Computed values

An O atom (neighbours Ga at 1.81 Å (which has 4 O), Ga at 1.85 Å (4 O), Zn at 1.96 Å (4 O)) in amorphous InGaZnO4 of low density (4.75 g/cm³) (defect-free, quenched sample 5) was studied in LAK ΔSCF on r2SCAN geometries (remark: not checked against measurements; a learned potential made the glass), where its ΔBE(O 1s) relative to the O mean in the defect-free film equals 0.35 eV.